Calculations on hydroxylated wurtzite ZnO(0001) (5.6 bridging OH/nm²) with 0.9 OH/nm² exchanged for Cl (periodic surface cell, 1.08 nm² in area) with r²SCAN+rVV10 (remark: a rebuilt layer, which a real surface needn't reach; from a provisional projection; the polar slab has an unscreened field) yield a bond-averaged Cl-Zn ICOHP for added Cl atoms with Zn coordination number 2 of -1.20 eV and an ICOBI bond index of the Cl–Zn bonds, averaged over added Cl with Zn coordination number 2 of 0.20.